Simulation summary

ZrO2 (polar orthorhombic, No. 29) doped with La and Mo on 6.25% and 3.12% of the cation sites respectively, cell relaxed to zero stress, single Zr29La2MoO64 SQS, all units switched together through Pbcm, oxygen penetrating the cation planes by DFT-r2SCAN (remark: the same calculation in r2SCAN+rVV10 missed its lab check; real films switch at far lower fields) → intrinsic coercive field from the path's steepest slope (forward) 14.2 MV/cm, intrinsic coercive field from the path's steepest slope (backward) 14.1 MV/cm
single Ga atom on unsupported 1H-phase TaS2 monolayer with one substitutional O at an upper-face S site, at the energy maximum along the penetration reaction coordinate by rev-vdW-DF2 → deformation energy of the sheet 4.85 eV
gas-phase TS for protolytic formation of Sn(NH2NH)(CH3)3 from Sn(CH3)4 and N2H4 with release of CH4, singlet reaction channel by ωB97X-D3(BJ) → Sn-C distance (breaking bond) 2.70 Å, Sn-C Mayer bond order (breaking bond) 0.45, H-N distance (breaking bond) 1.17 Å, H-N Mayer bond order (breaking bond) 0.57, Sn-N distance (forming bond) 2.19 Å, Sn-N Mayer bond order (forming bond) 0.57
HfO2(-111) (monoclinic, fluorinated, F coverage 18.3 nm⁻²), surface Hf atom (bonded to 4 F and 4 O; 2.2 Å below the adsorbate-free surface's top heavy atom) beside reacted AlHMe2 (split into CH3Al (on F) and CH4 (with no bond to the surface)), adsorbed at an areal density of 0.76/nm² by r2SCAN+rVV10 (remark: the surface is metastable, as it has a lower form; other products may be lower) → shortest bond length Hf-F 1.90 Å, longest bond length Hf-F 2.25 Å, shortest bond length Hf-O 2.11 Å, longest bond length Hf-O 2.29 Å
aqueous-phase peracetic acid oxidation of the Ge-Si bond in a Ge(OH)F2-SiH3 cluster representing SiGe, 3 additional explicit water molecules, 1 M etchant, stepwise oxidation by ωB97M-V/C-PCM//B3LYP-D4 (remark: this method missed its lab check; no saddle was found, so a constrained structure stands in for it) → Gibbs energy of the first transition state relative to the separated reactants (Si-O forms, Ge-Si breaks and 2 H transfers, 25 °C) 35.9 kJ/mol
the reaction Nb(CH3)3Cl2* → Nb(CH3)3Cl* + Cl* on Si-terminated NbSi2(10-12) precovered with 9.8 H per nm², 1.53 nm² cell by rev-vdW-DF2 (remark: the saddle has no imaginary mode on a rigid slab; the surface itself rearranges; the layer rearranges into a higher form than its reference, and a lower one may exist) → Nb-Cl distance in the transition state (breaking bond) 3.71 Å, net Bader charge on the adsorbate in the transition state -1.29 e, zero-point correction to the forward barrier -0.04 eV
α-aluminum oxide (R-3c), Zn–Ge complex (ZnAl–GeAl), charge +1, spin 1/2, about C1 symmetry, nucleus: O with 3 Al at 1.86 to 1.96 Å and 1 Zn at 2.08 Å, with the most spin by PBEsol on HSE06 geometries → isotropic ¹⁷O hyperfine coupling a -16.1 MHz, axial ¹⁷O hyperfine coupling b (A∥ = a + 2b) -27.3 MHz, quadrupole coupling eQVzz/h of ¹⁷O -2.56 MHz, net spin on the atom (in its Voronoi cell) 0.171 electrons
single P atom adsorbed on monolayer WSe2 by r2SCAN+rVV10 → distance to the nearest Se atom (at its lowest site) 2.18 Å, height above the clean surface's outermost atom (at its lowest site) 2.12 Å, Bader charge (at its lowest site) 0.02 e, magnitude of its Hirshfeld spin moment (at its lowest site) 0.80 μB
wurtzite Al0.67Sc0.33N(0001) capacitor with short-circuited Pt(111) electrodes, 8 cation planes thick, ordered alloy with zigzag chains of the rarer cation, fcc Pt strained to fit the film, abrupt single-domain model, with 1 N removed and 1 O added for each outermost cation at its top interface, at the bottom electrode by RPBE on r2SCAN+rVV10 geometries (remark: the same calculation in r2SCAN+rVV10 missed its lab check; a band edge is near the Fermi level in r2SCAN+rVV10, so carriers may spill into the film; includes any change in the interface's bonding) → change in the electron barrier on polarization switching (pointing away from the electrode minus toward it) -0.60 eV
NiCp(NO) adsorbed on Al/Ni-terminated NiAl(110) precovered with 6.4 CH3 per nm², surface cell area 0.94 nm² by RPBE//rev-vdW-DF2 (remark: the same calculation in rev-vdW-DF2 missed its lab check on clean surfaces) → adsorption energy (negative if bound) 0.47 eV, change in adsorption energy from the clean surface (positive if weaker) 1.05 eV
extra Ni atom in H-free amorphous silicon oxycarbide with 9% C, EF at midgap by DFT-r2SCAN (remark: not checked against measurements; the glass is a bond-switching model) → most stable charge state 0.00 e
purple plague (AuAl2) (Fm-3m), Ga dopant on an Al site (GaAl) by optB86b-vdW on r2SCAN geometries (remark: not checked against measurements) → solution energy (against bulk Ga and bulk Al) 0.39 eV
Si(111) covered by 1 ML Br (one per top Si atom), etch step (*Si)3SiBr + Cl(g) → Si-Cl-Si, with the radical bridging the two atoms whose bond has parted (Cl• breaking the Si-Si back bond), 1.15 nm² surface cell by HSE06-D3(BJ)//r2SCAN+rVV10 with a ωB97M-V cluster correction (remark: not checked against measurements; the gas has taken charge in one state, which semilocal DFT tends to put too low; without the halogen atom's spin-orbit coupling) → adsorption energy before reaction (negative if bound) -0.23 eV
the gas-phase ligand exchange W(CH3)6 + BH3 → WH(CH3)5 + BH2CH3 by PBE0-D3(BJ)//ωB97X-D3(BJ) (ωB97X-V for some structures) (remark: not checked against measurements) → activation enthalpy at 298 K (from separated reactants, singlet path) -10.3 kJ/mol
Pb2ZrTiO6 (R3m), Sr on Pb's site, on the 3a site with 9 O neighbours at a mean 2.77 Å by DD-RSH-CAM (remark: this charge state isn't settled) → distance from the Sr atom to its nearest neighbour, O (charge +4) 2.55 Å, displacement of the Sr atom from the lattice site (charge +4) 0.26 Å, distance from the Sr atom to its nearest neighbour, O (charge 0) 2.61 Å, displacement of the Sr atom from the lattice site (charge 0) 0.18 Å
a-In–Ga–Zn–O with cation ratio In:Ga:Zn = 2:3:1, In atom (bonded to 5 O; 2.86 Å from the defect) at an O vacancy holding one H (charge +1; as H on metal; the missing O was bonded to 2 In, 1 Ga and 1 Zn; nearest metals Ga at 2.1 Å, In at 2.2 Å, Zn at 2.3 Å, In at 2.9 Å and Ga at 3.5 Å) by DFT-r2SCAN (remark: such values missed their lab check, which had only other elements; a learned potential made the glass) → quadrupole coupling C_Q of ¹¹⁵In 193 MHz, field-gradient asymmetry η 0.49
hydroxylated α-cristobalite SiO2(101) (single silanols, 4.9 OH/nm²), band of the Si-O stretch of OH bonded to Si (mixed with the motion of the slab's own bonds; one mode per cell) at the reacting site after the step O-MoCl3(OH)* + H2O → O-MoCl2(OH)2* + HCl (earlier: MoCl5 binds at O-H and loses Cl as HCl, then H2O replaces the grafted group's Cl with OH, releasing HCl), cell area 1.6 nm² by r2SCAN+rVV10 (remark: not checked against measurements; the product may have lower forms) → infrared intensity (per cell, field normal to the surface) 31 km/mol
hydroxylated monoclinic ZrO2(001), with 7.5 bridging OH per nm², band of the bend of OH bonded to two Zr (mixed with the symmetric Zr-O stretch of OH bonded to two Zr; antisymmetric Zr-O stretch of OH bonded to two Zr; the 4th highest in wavenumber of 4 such; one mode per cell) at the reacting site before the step O-H* + SiMe3(NMe2) → O-SiMe3* + HNMe2, 1.1 nm² cell by DFT-PBEsol (remark: such values missed their lab check in r2SCAN+rVV10; less sure, as it couples to atoms that were held) → harmonic wavenumber 481 cm-1
a-GaZnO (Ga:Zn = 2:1), Ga atom (neighbours O at 1.89, 1.91, 1.94 and 2.01 Å; H at 1.64 Å; nearest metal Zn at 2.91 Å; 1.64 Å from the defect) at an O vacancy holding one H (charge -1; as H on metal; the missing O was bonded to 3 Ga; nearest metals Ga at 1.5 Å, Ga at 2.0 Å, Zn at 2.7 Å, Ga at 2.8 Å and Zn at 3.4 Å) by LAK on r2SCAN geometries (remark: such values missed their lab check; a learned potential made the glass; metals trap two of the electrons) → quadrupole coupling C_Q of ⁷¹Ga -14.1 MHz, field-gradient asymmetry η 0.54
amorphous In-Ga-Zn oxide (In:Ga:Zn = 1:3:2), O atom (bonded to 2 Ga and 2 Zn; to 2 Ga and 1 Zn without the defect; 3.80 Å from the defect) at an O vacancy (charge +2; the missing O was bonded to 2 In, 1 Ga and 1 Zn; nearest metals Zn at 2.2 Å, In at 2.3 Å, In at 2.3 Å, Ga at 2.9 Å and Ga at 3.2 Å) by DFT-r2SCAN (remark: not checked against measurements; a learned potential made the glass; without the cell's charged background, about 0.2 eV higher per unit of positive charge; with the core hole its sign may differ) → initial-state O 1s binding-energy shift (relative to its element's mean in the defect-free film) 0.54 eV, initial-state O 1s binding-energy shift (relative to the same atom without the defect) 0.22 eV
the aqueous reaction HCl + TiF3(OSi(OH)3) → Si(OH)4 + TiF3Cl, undissociated molecules at 1 mol/L in pure water, no explicit solvent by ωB97M-V/C-PCM//B3LYP-D4 (remark: checked against only a few measurements) → Gibbs energy of reaction at 25 °C 6.1 kJ/mol
interstitial molecular N2 in amorphous indium zinc oxide (In:Zn = 1:1), averaged over void-adjacent sites by DFT-HSE06 (remark: a learned potential made the glass; not checked against measurements; a lower hop is often missed; one hop doesn't show how mobile it is) → lowest single-hop barrier (charge 0, N2 moves to another place) 1.59 eV
Hf adatom at a close-packed Ir(100) step by RPBE (remark: the same calculation in r2SCAN+rVV10 missed its lab check on metal adatoms) → adsorption energy at the step's foot, from the free atom (negative if bound) -8.463 eV
aluminum nitride (AlN) (P63mc), ordered alloy with B substituting for 1 of 2 Al atoms, wurtzite, neutral AlBN2 cell (Cm), whole (0001) planes of B, shear on the (10-10) plane in the [-12-10] direction, other stresses relaxed by DFT-r2SCAN (remark: the cell distorts with no load, and only one orientation of that was followed; B has broken a bond, so the cell is no longer wurtzite) → distance between the Al-N neighbours that the load stretches most (at 14% shear strain) 1.938 Å, distance between the Al-N neighbours that the load stretches most (at 15.8% shear strain) 1.941 Å, distance between the Al-N neighbours that the load stretches most (at 17.5% shear strain) 1.942 Å
cerium-doped Zn2SnO4 (P4122) with Ce substituting on 6.25% of Sn sites (7.7×10²⁰ cm⁻³), neutral dopants on a regular lattice, r2SCAN cell of the dopant-free crystal, SOC off by DFT-r2SCAN (remark: the same calculation in HSE06 missed its lab check) → calculated change in the band gap on doping (between the host-like band edges) 0.099 eV
hafnium disilicide (HfSi2) (Cmcm), isolated [001] nanowire with a diameter of 0.92 nm, made, longitudinal transport at 300 K, one 15-atom Hf5Si10 unit per period by RPBE on rescaled r2SCAN geometries (remark: not checked against measurements; partly reconstructed from the ideal cut) → ballistic conductance (Fermi level shifted by -0.2 eV) 3.66 G₀, ballistic conductance (Fermi level shifted by -0.1 eV) 3.18 G₀, ballistic conductance (Fermi level shifted by +0.1 eV) 2.88 G₀, ballistic conductance (Fermi level shifted by +0.2 eV) 2.42 G₀
bixbyite yttria, Sc dopant on an Y site (ScY), lowest formation energy configuration for each q by HSEsol (remark: not checked against measurements) → relaxation volume (charge -1, Fermi level at the valence band top) -4.5 Å³, relaxation volume (charge -1, Fermi level at the conduction band bottom) -8.9 Å³
a-In–Ga–Zn–O with cation ratio In:Ga:Zn = 3:2:1, In atom (bonded to 6 O; 3.95 Å from the defect) at an O vacancy holding two H (charge 0; as two H on metals; the missing O was bonded to 1 In and 2 Ga; nearest metals Ga at 2.1 Å, In at 2.1 Å, Ga at 2.4 Å, Ga at 3.2 Å and In at 3.7 Å) by DFT-r2SCAN (remark: such values missed their lab check, which had only other elements; a learned potential made the glass) → quadrupole coupling C_Q of ¹¹⁵In 124 MHz, field-gradient asymmetry η 0.76
the reaction O2* → 2 O* on Si-terminated Mo3Si(110) precovered with 17.0 O per nm², 1.35 nm² cell by harmonic transition-state theory on rev-vdW-DF2 (remark: this method missed its lab check on clean surfaces' barriers; the surface itself rearranges; the layer rearranges into a lower form than its reference; an adsorbed state may be short-lived; it may split as it lands; the layer has a lower arrangement that the search missed; counts from the reactant's rearranged layer; the search may have missed a lower arrangement of the layer; may include a further rebuilding of the surface) → log10 of the forward rate constant in s⁻¹ (200 °C) 7.7, log10 of the forward rate constant in s⁻¹ (300 °C) 8.6, log10 of the forward rate constant in s⁻¹ (400 °C) 9.3
anatase TiO2 with 2 In for Ti and 1 O vacancy in 24 formula units, lowest arrangement found, stress-free by r2SCAN+rVV10 (remark: this method missed its lab check; the rutile cell can't hold a distortion that may lower it; these methods wrongly put other TiO2 phases below rutile) → energy relative to the rutile phase 11.5 meV per formula unit
a free-standing (111) film of 10 cation layers cut from polar orthorhombic (Pca21) Hf0.5Zr0.5O2, polar axis c, Hf and Zr in alternate planes, with 1 × (F⁻ added on the positive face and O replaced by F on the negative face) per 45 Å² cell by r2SCAN+rVV10 (remark: not checked against measurements) → effective coordination number in cation layer 7 (counted from the polarization's positive face) 6.8, effective coordination number in cation layer 8 (counted from the polarization's positive face) 6.8, effective coordination number in cation layer 9 (counted from the polarization's positive face) 6.8, effective coordination number in cation layer 10 (counted from the polarization's positive face) 5.9
hydroxylated (0001) slab of hexagonal La2O3 (OH coverage: 10.0 nm⁻²), adsorbed product of the step OH* + H2S → SH* + H2O, adsorbed at an areal density of 0.83/nm² by r2SCAN on r2SCAN+rVV10 geometries (remark: one of several forms of this termination; the surface is metastable, as it has a lower form; the product may have lower forms) → shift of the vacuum level by the adsorbate (relative to the adsorbate-free surface) 0.40 eV